Calculations on a surface Ga atom (bonded to 4 O, and to Cl of the adsorbate; 1.9 Å below the adsorbate-free surface's top heavy atom) beside intact adsorbed BCl3 on bare amorphous InGaZnO4 (coverage 0.86 per nm²) with PBEsol ΔSCF on r²SCAN+rVV10 geometries (remark: its lab check passed, but had no case like this; one small patch, and a learned potential made the glass; partly dissociated, with a bond stretched by over 18%; at best metastable, as a reacted form is lower) yield a core-level Ga 2p3/2 binding-energy shift (relative to the substrate's own line) of 0.58 eV.